First-principles data

According to r2SCAN meta-GGA, a Cd_Zr center in zirconium disilicide (Cmcm) has a partial charge on cadmium from Bader analysis of 0.46 e, a Cd site moment, m(Cd) of 0 Bohr magnetons, a defect relaxation volume of 6.6 Å^3 and a minimum Cd-Si distance of 2.71 Å.
According to r2SCAN meta-GGA, one excess Cd atom in rhodium monosilicide (Pnma) (on a Rh site, having kicked out the Rh atom) has a partial charge on cadmium from Bader analysis of 0.42 e, a Cd site moment, m(Cd) of 0 Bohr magnetons, a defect relaxation volume of 26.7 Å^3, a minimum Cd-Si distance of 2.55 Å and a minimum Cd-Rh distance of 2.66 Å.